Q: What does RPBE//r²SCAN+rVV10 give for the etch step *GaCl2 + *N + HF(g) + HF(g) → *GaCl2-F + *N-H + HF(g) (HF splitting its H-F bond over GaCl2 and N, with a second HF as the proton's relay) on GaN(0001), with three Cl for every four top Ga atoms (1.05 nm² cell) (remark: not checked against measurements; the polar slab has an unscreened field)?
A: The co-adsorption energy of both molecules before reaction (negative if bound) is 0.29 eV.